DFT results

| formula | space group | functional | volume per atom [Å3/atom] |
|---|---|---|---|
| C$_{32}$H$_{36}$FeN$_{4}$ | P$\bar{1}$, No. 2 | r2SCAN+rVV10 | 8.3 |
| SrPdZn$_{6}$ | P4/mmm, No. 123 | r2SCAN | 18.8 |
| Ni$_{7}$Pt | Fm$\bar{3}$m, No. 225 | r2SCAN | 11.3 |
| Rb2AgVBr6 | C2/m | r2SCAN+U+rVV10 | 30.8 |
| Ca$_{6}$Au$_{2}$S | P2$_{1}$/c, No. 14 | r2SCAN | 30.6 |
| Y$_{2}$Pd | Pnma, No. 62 | r2SCAN | 25.5 |
| NbV$_{2}$B$_{4}$ | Immm, No. 71 | r2SCAN | 9.1 |
| Pd$_{2}$InF$_{8}$ | C2/m, No. 12 | r2SCAN+rVV10 | 13.3 |
| Np(BH$_{4}$)$_{3}$ | Fm$\bar{3}$c, No. 226 | r2SCAN | 11.3 |
| Cs$_{2}$ThTe$_{3}$ | C2/m, No. 12 | r2SCAN+rVV10 | 45.0 |
| BaSbO$_{2}$At | Cmcm, No. 63 | r2SCAN+rVV10 | 25.1 |
| LiCm(CO$_{3}$)$_{2}$ | C2/c, No. 15 | r2SCAN | 10.8 |
| Pb$_{2}$MgReO$_{6}$ | Fm$\bar{3}$m, No. 225 | r2SCAN | 12.6 |
| C$_{16}$H$_{10}$N$_{2}$O$_{3}$ | P$\bar{1}$, No. 2 | r2SCAN+rVV10 | 9.6 |
| LaPt$_{4}$Al$_{3}$ | R$\bar{3}$m, No. 166 | r2SCAN | 17.7 |
| Nb$_{3}$SI$_{7}$ | P2$_{1}$/c, No. 14 | r2SCAN+rVV10 | 34.4 |